At the r2SCAN level, WIr₂TiRb₂O₁₂(10-1) surface in Cm (remark: may be polar) shows a surface energy of 0.74 J/m².